compound; symmetry; system; method; remark; result
reaction Zr(CH3CH(CH2)CH3)CpCl2* → Zr(CH3C(CH2)CH3)CpCl2* + H* on Al-terminated D023-ZrAl3(110); -; -; RPBE//rev-vdW-DF2; "the barrier may be too low, as DFT didn't follow the whole path; the top lies below the separated reactants or products"; activation barrier relative to the adsorbed reactant 0.44 eV
Co (cobalt); Fm-3m, No. 225; type-B ledge (close-packed, with a triangular microfacet as its riser) on the (111)-oriented surface, vicinal model: unreconstructed (553), single-height steps, terrace width = 9.2 Å; LDA on rescaled PBEsol geometries; such dipoles came out smaller than the few measured ones; step-edge dipole p_step per unit cell along the step (positive if the work function drops) 0.194 D
a free-standing (100) film of 6 cation layers cut from antipolar orthorhombic (Pbca) HfO2; -; indexed on a 10.0 × 5.2 × 5.0 Å cell, with 1 × (O replaced by 2 Cl) on each face per 26 Å² cell; HSE06 on r²SCAN+rVV10 geometries; "not checked against measurements; the bare film is only metastable"; "ΔE_rxn per O exchanged for 2 Cl (clean-slab reference, HCl consumed, H2O formed, negative if favored) -1.269 eV; ionization potential change ΔI compared with the bare slab (bulk valence band top to vacuum level, both faces averaged) 1.09 eV"
4H-silicon carbide; P6_3mc, No. 186; complex of Si-site Be and Si-site Ti, ground-state configuration in each charge state; DD-r²SCAN; not checked against measurements; "charge-state -2 relaxation volume, Fermi level pinned to the valence band edge 4.6 Å^3; relaxation volume of the defect with charge -2, electron chemical potential at the CBM 3.6 Å^3; linear strain dependence of the formation energy under in-plane biaxial tension on (001), defect charge -2, Fermi level pinned at the valence band edge -127 meV/%; rate of change of the formation energy with uniaxial-stress tensile strain along [100], q = -2, Fermi energy at the valence band edge, lowest value over orientations -60 meV/%; max. dE_f/dε over orientations (uniaxial stress ∥ [100], tensile ε > 0, q = -2, EF = E_VBM) -46 meV/%"
gallium zinc oxide (amorphous, 1 Ga per 1 Zn); -; 36 Ga atoms, quenched structure 8, no defects; r2SCAN; "not checked against measurements; a learned potential made the glass"; "mean Ga 1s core-level binding-energy shift in the initial-state approximation for the 28 sites bonded to 4 O, with respect to the mean of all Ga sites 0.05 eV; mean Ga 1s core-level binding-energy shift in the initial-state approximation for the 8 sites bonded to 5 O, with respect to the mean of all Ga sites -0.17 eV"
Si(OH)2F–OSi(OH)3 + H3O⁺(aq) (Si–O acid hydrolysis, SiO2 cluster model); -; 2 additional explicit water molecules, 1 M etchant, associative mechanism; ωB97M-V/C-PCM//B3LYP-D4; "this method missed its lab check; probably too high, as the hydronium must stay beside the bond"; "relative Gibbs energy of the pre-reactive complex (25 °C, separated reactants as zero) 23.3 kJ mol⁻¹; free energy of the Si–O bond-forming transition state TS1 relative to the isolated reactants at 25 °C 60.3 kJ mol⁻¹; G_rel of the 1st intermediate (adduct, T = 25 °C, referenced to separated reactants) 56.6 kJ mol⁻¹; ΔG‡(TS2, H transfer) measured from the separated reactants at 25 °C 88.2 kJ mol⁻¹; free energy of intermediate 2 (an adduct) with respect to the isolated reactants at 25 °C 79.0 kJ mol⁻¹; G(product complex) − G(separated reactants) at 25 °C 50.8 kJ mol⁻¹"
reaction Ni(dmap)* → Ni(CH3N(CH3)CH2C(CH3)O)* + H* on Al-terminated NiAl(100); -; dmap: 1-dimethylamino-2-propoxide; optB88-vdW//rev-vdW-DF2; "the same calculation in rev-vdW-DF2 missed its lab check; the barrier may be too low, as DFT didn't follow the whole path"; activation barrier relative to the adsorbed reactant 1.43 eV
interstitial H near the interfaces of the HfO2/SiO2/Si(110) structure; -; 6.5 Å into the Si from interface 1, the upper (110) face of Si against SiO2, bonded to 2 Si at charge +1, bonded to 1 Si at charge -1; HSE06; one site in one model; "M_tot (spin) for charge state -1 0.00 μB; shortest bond length of the H atom, to Si, charge state -1 1.674 Å; intrinsic atomic orbital charge, H atom, q = -1 -0.24 e"
hydrogen at an interstitial site near the junction of orthorhombic-phase HfO2(100) and amorphous Al2O3; -; orthorhombic HfO2, 0.7 Å from interface 1, O CN = 1 at q = +1, Hf CN = 2 at q = -1; TASK; "one site in one model; shallow levels aren't counted; its depth differs with its charge"; "thermodynamically stable charge state at EF = E_VBM of orthorhombic HfO2 1 e; stable charge state (EF at CBM of orthorhombic HfO2) -1 e"
an O vacancy with added H and F near the interface of orthorhombic Hf0.5Zr0.5O2(100) on amorphous SiO2; -; 0.7 Å into the orthorhombic Hf0.5Zr0.5O2 from interface 1; r2SCAN; "one site in one model; a metastable level in HSE06; the same calculation in HSE06 missed its lab check"; ε(-1/-2) − E_VBM (orthorhombic Hf0.5Zr0.5O2) 4.33 eV
AlAs (aluminum arsenide); -; complex of the As vacancy and H in an interstitial position, charge -1, Cs symmetry, local vibrational mode: the highest of 5, mainly a stretch of Al-H; HSE06 at r²SCAN's lattice; rough, as the stretch pulls hard on its neighbours; vibrational wavenumber in the harmonic approximation using a cell with 64 sites and a single k point 1711 cm-1
HfN (hafnium nitride); Fm-3m, No. 225; diffusion of interstitial P, resting configuration: P substitutes for N and expels it, in P2 gas at 1 bar, ideal dilute solution without compound formation; r²SCAN + harmonic transition-state theory; "not checked against measurements; the small cell strains the interstitial, raising its energy; the small cell strains the saddle, raising its energy"; "log10 permeability in atoms/(m·s) at 100 °C -96.8; log10 permeability in atoms/(m·s) at 400 °C -45.7; log10 permeability in atoms/(m·s) at 800 °C -21.9"